V5Au in Cmmm | PBEsol | density of states within about 0.2 eV of the Fermi energy 0.942 states/eV per atom | G_VRH 76.22 GPa | Hill-averaged Young's modulus 203.2 GPa | Poisson's ratio (Hill) 0.333 | speed of sound (longitudinal, polycrystalline) 5.743 km s⁻¹ | polycrystalline transverse sound velocity 2.873 km s⁻¹
Zr2PdIrCu2In2 in P-4m2 | r2SCAN | cell volume per atom 17.0 Å3/atom
zirconium nitride (Zr4N) in No. 65 | r2SCAN | density of states within about 0.2 eV of the Fermi energy 0.582 states/eV per atom | Drude ħω_p (rms average over x, y and z) 2.671 eV | ρ × λ (directional average) 23.21 10⁻¹⁶ Ω m²
LuCdPO in No. 166 | MACE-MPA-0 (machine-learned potential) | lowest optical phonon frequency at Γ (imaginary shown as negative) 65.08 1/cm
ordered MgGe0.5Si0.5N2 in No. 82 | PET-OMat-S (machine-learned potential) | bulk modulus K 155 GPa
Rh-Mg compound Rh5Mg in No. 65 | PET-OMAD-S (machine-learned potential) | heat of formation -0.12 eV/atom
NBrCl in P-1 | r2SCAN+D3(BJ) (remark: doubtful) | orientationally averaged effective hole mass (harmonic average) 1.708 m_e
ordered Hf0.5Zr0.5In0.5Al0.5 in No. 99 | WC+SOC | density of states within about 0.2 eV of the Fermi energy 0.743 states/eV per atom | mean magnitude of the group velocity on the Fermi surface 3.873 10⁵ m/s
lithium silver tantalum oxide (LiAgTa2O6) in No. 146 | PBEsol (remark: without LO-TO splitting) | highest-frequency Γ mode without LO–TO splitting 900 1/cm
Ta5W in Cmmm | RPA@r2SCAN | heat of formation -0.01 eV/atom
Ru-Pt-Cd compound RuPt2Cd in No. 123 | r2SCAN | bulk resistivity at room temperature 19.3 μΩ-cm
lanthanum ruthenium nickel phosphide (LaRuNiP2) in No. 119 | HSE06 | bulk modulus K 133 GPa
Li-Ag-Cu compound LiAgCu in No. 156, lattice parameters set to PdAgCu values | PBEsol | e-ph resistivity at 300 K (I ∥ ab) 5.370 μΩ-cm | phonon resistivity ρ_ph parallel to c at T = 300 K 14.10 μΩ-cm | electron-phonon mass enhancement parameter λ 0.337 | conduction-electron mean free path at 300 K 13.53 nm
TiRu3 in Pm-3m | r2SCAN | density ρ 10.38 g/cc | average nearest-neighbor distance 2.708 Å | cell length a 3.830 Å | average nearest-neighbor distance at the 12-coordinate Ru site 2.708 Å
RbCu3SSe in No. 156 | rSCAN | heat of formation -0.55 eV/atom
yttrium platinum phosphide (YPt3P) in No. 99 | PET-OMat-S (machine-learned potential) | cell volume per atom 17.7 Å3/atom
zirconium tantalum niobium silicide (ZrTaNbSi6) in No. 3 | PET-OMAD-S (machine-learned potential) | bulk modulus K 153 GPa
thallium scandium fluoride (TlScF6) in No. 148, at 15 gigapascals | LDA (remark: doubtful: it relaxed to a cell whose proportions differ from the given one's by over 8%) | cell volume per atom 11.1 Å3/atom
Rh-Ni-Mg-In compound Rh2Ni2Mg3In in No. 69, (100) in-plane biaxial strain of +3% | r2SCAN+rVV10 | cell volume per atom 14.9 Å3/atom
barium gold arsenide (Ba2AuAs) in No. 166 | vdW-DF3-opt1 (remark: doubtful: it includes the strain energy of another functional's geometry) | heat of formation -0.95 eV/atom
ordered Ga0.25Al0.75P0.25As0.75 in No. 8 | r2SCAN (remark: without LO-TO splitting) | highest-frequency Γ mode without LO–TO splitting 418 1/cm
PNO2F6 in No. 65, at 2 gigapascals | PBEsol+D3 (remark: doubtful: it relaxed to a cell whose proportions differ from the given one's by over 8%) | cell volume per atom 10.3 Å3/atom
barium manganese arsenide (BaMnAs) in No. 129, lattice parameters set to BaMnP values | HSEsol | computed E_g 0.00 eV
Pt2AuCu3 in P4/mmm | PBEsol | heat of formation -0.10 eV/atom